Br$_{2}$ + GaCl$_{2}$(NH$_{2}$)(H$_{2}$O) reaction yielding NH$_{2}$Br + GaBrCl$_{2}$(H$_{2}$O) in water, 1 M undissociated species in pure water, implicit solvent only | ωB97M-V/C-PCM//B3LYP-D4 (remark: checked against only a few measurements) | Gibbs free energy of reaction at 25 °C: 38.0 kJ mol⁻¹
pair of neutral Te and Au atoms in vacuum, lowest state found, positive when the dipole vector (− to +) points toward Au | scalar-relativistic r²SCAN | dipole at 0.4 Å internuclear separation: -0.94 D | dipole at 0.45 Å internuclear separation: -1.28 D | dipole at 0.5 Å internuclear separation: -1.41 D | dipole at 0.6 Å internuclear separation: -2.64 D | dipole at 0.7 Å internuclear separation: -2.34 D | dipole at 0.8 Å internuclear separation: 0.27 D